First-principles data

L-SbOF (Pnma), Cl on O's site, in the growth that favours it most | r2SCAN+rVV10 with HSE06 band edges (remark: further charges may be stable) | ΔE_f(q = +1) with the Fermi energy at the VBM: -0.52 eV
Mg₂SiO₄ (No. 36), holmium incorporated on the magnesium sublattice (Ho_Mg), site 4a at 0 0.11 0, in the growth that favours it most | r2SCAN with HSE06 band edges | ΔE_f(q = +1) with the Fermi energy at the VBM: -3.31 eV | ΔE_f(q = 0) with the Fermi energy at the VBM: 2.69 eV | ΔE_f(q = -1) with the Fermi energy at the VBM: 8.35 eV
AgSnO(AsO4) (C2/c), Al on Sn's site, in equilibrium with the phases into which the crystal would decompose | r2SCAN with HSE06 band edges (remark: further charges may be stable) | ΔE_f(q = 0) with the Fermi energy at the VBM: 1.14 eV
GeAs₂O₄ (No. 14), aluminum incorporated on the germanium sublattice (Al_Ge), in the growth that favours it most | r2SCAN with HSE06 band edges | ΔE_f(q = +1) with the Fermi energy at the VBM: -0.36 eV
Y₄Ga₂O₉ (No. 14), native oxygen interstitial (Oᵢ), in the growth that favours it most | r2SCAN with HSE06 band edges | ΔE_f(q = +3) with the Fermi energy at the VBM: 0.90 eV | ΔE_f(q = +2) with the Fermi energy at the VBM: 0.48 eV | ΔE_f(q = +1) with the Fermi energy at the VBM: 0.44 eV
BaNbSbO₆ (No. 163), titanium incorporated on the niobium sublattice (Ti_Nb), in the growth that favours it most | r2SCAN with HSE06 band edges | ΔE_f(q = 0) with the Fermi energy at the VBM: 1.29 eV | ΔE_f(q = -1) with the Fermi energy at the VBM: 2.96 eV
MoO₃ (No. 33), native oxygen interstitial (Oᵢ), in the growth that favours it most | r2SCAN with HSE06 band edges (remark: further charges may be stable) | ΔE_f(q = +2) with the Fermi energy at the VBM: -0.39 eV | ΔE_f(q = +1) with the Fermi energy at the VBM: 1.03 eV
AgSbF₆ (No. 206), nickel incorporated on the antimony sublattice (Ni_Sb), in the growth that favours it most | r2SCAN with HSE06 band edges (remark: further charges may be stable) | ΔE_f(q = 0) with the Fermi energy at the VBM: 0.42 eV | ΔE_f(q = -1) with the Fermi energy at the VBM: 1.54 eV | ΔE_f(q = -2) with the Fermi energy at the VBM: 4.10 eV | ΔE_f(q = -3) with the Fermi energy at the VBM: 7.79 eV
Li₈Nb₂O₉ (No. 2), chlorine incorporated on the oxygen sublattice (Cl_O), site 2i at 0.42 0.36 0.06, in the growth that favours it most | r2SCAN with HSE06 band edges (remark: further charges may be stable) | ΔE_f(q = +1) with the Fermi energy at the VBM: -2.18 eV
BaAg2O2 (I41/amd), interstitial Ba, in equilibrium with the phases into which the crystal would decompose | r2SCAN with HSE06 band edges (remark: further charges may be stable) | ΔE_f(q = +2) with the Fermi energy at the VBM: -0.70 eV | ΔE_f(q = +1) with the Fermi energy at the VBM: 1.81 eV
Ba₅SrO₆ (No. 12), native barium interstitial (Baᵢ), in the growth that favours it most | r2SCAN with HSE06 band edges (remark: further charges may be stable) | ΔE_f(q = +2) with the Fermi energy at the VBM: -2.56 eV | ΔE_f(q = +1) with the Fermi energy at the VBM: 0.91 eV | ΔE_f(q = 0) with the Fermi energy at the VBM: 4.38 eV
Li₂ScIO₆ (No. 146), carbon incorporated on the oxygen sublattice (C_O), site 9b at 0.01 0.38 0.45, in equilibrium with the phases into which the crystal would decompose | r2SCAN with HSE06 band edges (remark: further charges may be stable) | ΔE_f(q = +4) with the Fermi energy at the VBM: 0.05 eV | ΔE_f(q = +3) with the Fermi energy at the VBM: 1.68 eV